When BaAl₂SnO₆ (barium aluminum tin oxide) (space group P3̄m1) is calculated with SG4, the mean electronic relative permittivity is 4.109 and the long-wavelength refractive index (mean over directions) is 2.027.